Calculated properties

boron nitride in F-43m, temperature: 620, grain: 20 by r2SCAN meta-GGA => phonon thermal conductivity κph in the direction where it is highest, from the Boltzmann equation with r2SCAN at 620 K 417.34 W/(m·K), κL (avg., isotopically pure, 620 K, r2SCAN-BTE) 626.43 W/(m·K), τ_4ph⁻¹/τ_tot⁻¹ for heat-carrying modes (r2SCAN-BTE, T = 620 K) 6.0 %, phonon mean-free-path at a normalised accumulated thermal conductivity of 0.5 at 620 K (Peierls–Boltzmann equation, r²SCAN) 62.4 nm, phononic thermal conductivity κph parallel to the crystallographic a axis at 620 K from the BTE at the r2SCAN level 417.34 W/(m·K), phonon thermal conductivity along b at 620 K from r²SCAN Boltzmann transport calculations 417.34 W/(m·K)